First-principles data

Bi2YO4Cl [P4/mmm, No. 123] was studied in BLYP, where its calculated Eg (direct) equals 1.728 eV.